Simulation summary

With PET-MAD-S 1.6 (machine-learned potential), we obtain for AgCuAl3 (space group P3m1) a lowest optical phonon at the zone centre (negative if imaginary) of 99.22 cm⁻¹.